Compound  Symmetry  Case  Theory  Remark  Result
isolated TiO₂(101) slab of 6 cation layers cleaved from bulk anatase (I41/amd)  -  (2×1) slab cell, clean, 2 In-for-Ti substitution and 1 V_O per 39 Å² surface unit cell, dopants in the surface cation plane  LDA on r2SCAN+rVV10 geometries  not checked against measurements  solution energy (taking up bixbyite In2O3 and giving off rutile TiO2) 1.140 eV per In; vacuum-level step change ΔΔE_vac (doped minus undoped, dopant side minus opposite side) -0.56 eV
Si(CH₃)(OH)₂–CH₃ in aqueous solution  -  bond at the dash intact, prior to any attack  B3LYP-D4/C-PCM  -  Si–C distance to the leaving group 1.857 Å
F adsorbed on clean Nb(110), coverage 4.3 nm⁻²  -  in-plane supercell area: 0.92 nm2  RPBE//r2SCAN+rVV10  r2SCAN+rVV10 missed its lab check on level shifts  surface work function 4.21 eV; work function change relative to the unmodified surface -0.17 eV
wz-GaN:Zn,Sn with 12.5% Zn and 12.5% Sn as percentages of all cation sites  -  zero external stress, single Ga₃₆Zn₆Sn₆N₄₈ SQS cell, concerted ferroelectric switching via layered hexagonal geometry  DFT-PBEsol  the same calculation in r2SCAN+rVV10 missed its lab check; real films switch at far lower fields  E_c (intrinsic, max. path slope, forward) 31.2 MV/cm; backward intrinsic coercive field (maximum-slope estimate from the switching path) 31.0 MV/cm
dissociation of adsorbed cyclo[CH₂CH₂CH₂CH₂CH₂CH₂CH₂CH₂] into cyclo[CH₂CH₂CH₂CH₂CH₂CH₂CH₂CH]* and H* on Rh(100)  -  -  rev-vdW-DF2  this method missed its lab check  transition-state energy relative to the adsorbed reactant 0.46 eV; TS energy vs. gas-phase reactant -0.40 eV
Cu on the Mo site at the (114)[11̄0] symmetric tilt grain boundary in C11b MoSi₂  -  solute swapped for a Mo atom 2.1 Å from the plane of the boundary, one per 0.81 nm² of boundary area  DFT (r2SCAN)  not checked against measurements  segregation energy E_seg (zero: solute substituting in bulk MoSi₂, negative: bound) -1.38 eV
polar orthorhombic (Pca21) Hf0.25Zr0.75O2 with Ga on 12.5% of the cation sites and compensating vacancies on 3.12% of the O sites  -  stress-free, one quasi-random Zr21Hf7Ga4O62 cell  r2SCAN+rVV10  the polar phase is strongly distorted  mean net Bader charge of Ga 2.00 e; mean net Bader charge of Zr 2.68 e; mean net Bader charge of Hf 2.72 e; mean net Bader charge of O -1.35 e
α-cristobalite SiO2(101) with 4.9 single silanols per nm²  -  gain peak (mostly the antisymmetric Si-O stretch of O bonded to two Si) in the infrared difference spectrum (after less before, reacting groups only, field normal to the surface, 20 cm-1 line width) of the step O-SiMe3* + SiCl4 → O-SiCl3* + SiMe3Cl (earlier: SiMe3(NMe2) binds at O-H and loses NMe2 as HNMe2), 1.6 nm² cell  r2SCAN+rVV10  such values missed their lab check in r2SCAN+rVV10; the product may have lower forms  harmonic wavenumber 1137 cm⁻¹
the reaction CH3CH(CH3)NCCH3* → CH3C(CH3)NCCH3* + H* on Al-terminated NiAl(100)  -  -  rev-vdW-DF2  not checked against measurements  ΔE_rxn (species adsorbed separately) 0.33 eV
4H-SiC(0001), with one OH on each top Si atom  -  ordered monolayer of the aminosilane C14H16F17NSi (O-H* + R-SiMe2(NMe2) → O-SiMe2R* + HNMe2, R = 1H,1H,2H,2H-perfluorodecyl), 2.04 molecules per nm², 1 per cell  rev-vdW-DF2  not checked against measurements; on the hexagonally stacked one of this polytype's two terraces; the reference surface relaxed to a lower form  reaction energy per molecule relative to the uncoated surface and gas-phase molecules (negative = favorable) -0.91 eV; monolayer formation energy per unit area from the uncoated surface and the gas (negative if favourable) -1.9 eV/nm²
HfZrO₄  Pc, #7  F incorporated on the O sublattice, polar orthorhombic phase, Hf and Zr in alternate (001) planes, charge -1, at a 3-fold site of O, C1 symmetry, atom: the defect's F, with 2 Zr, 1 Hf and 4 O as neighbours  RPBE at r2SCAN's lattice  -  Einstein frequency along the stiffest axis (all other atoms fixed) 443 cm⁻¹
amorphous Ga-Zn-O with Ga:Zn = 5:1  -  O atom (bonded to 3 Ga; 3.50 Å from the defect) at interstitial H (charge +1; as a hydroxyl; nearest metals Ga at 2.5 Å, Ga at 2.5 Å, Ga at 2.8 Å, Zn at 3.1 Å and Zn at 3.3 Å)  LAK on r2SCAN geometries  such values missed their lab check; a learned potential made the glass  C_Q (e²qQ/h) of ¹⁷O 6.00 MHz
the third transition state in the aqueous cleavage of the Si-N bond of Si(OH)F2-NHSiH3 (a cluster model of silicon nitride) by HF2⁻ with NH4⁺  -  3 further explicit waters, etchant at 1 mol/L, its parts already together, associative path; at this point: Si-O forms  B3LYP-D4/C-PCM  -  Si–N distance to the leaving group 1.952 Å; modulus of the imaginary frequency ω_i 89 cm⁻¹; incipient Si–O bond length 2.572 Å; bond angle between the attacking and departing groups 89 °
C dangling-bond centre (C adatom over second-layer C, three Si neighbours) near the SiO₂ interface of polar-face 4H-SiC  -  0.5 Å into the amorphous SiO2 from interface 1, the Si face, (0001), of 4H-SiC against SiO2, total charge 0, reaction: among the atoms of C• + H2O, a step that breaks Si-C and O-H and forms C-H  HISS  one path at one site in one model; the start is hardly a minimum; not checked against measurements  ΔE_IS vs. DB⁰ + H₂O(g) 0.10 eV
β-Ga₂O₃  -  pair made of Zn incorporated on the Ga sublattice and Cl incorporated on the O sublattice, charge 0, on the O site with 3 Ga at 1.84 to 1.94 Å and the Ga site with 4 O at 1.84 to 1.87 Å, atom: Zn with 3 O at 1.86 to 1.89 Å and 1 Cl at 2.35 Å, part of the defect  PBEsol ΔSCF on r2SCAN geometries  such values missed their lab check, which had only other elements  Zn 2p BE shift referenced to the zinc-on-gallium defect with charge -1 0.99 eV
hexagonal La₂O₃  P3̄m1, #164  pair made of a vacancy on the O sublattice and Al incorporated on the La sublattice, q = +2 e, at a 6-fold, a 4-fold and a 4-fold O site, C1 symmetry  DFT (r2SCAN)  -  mean Al–O distance (defect Al to 4 O neighbours) 1.812 Å; net spin magnetic moment 0 μB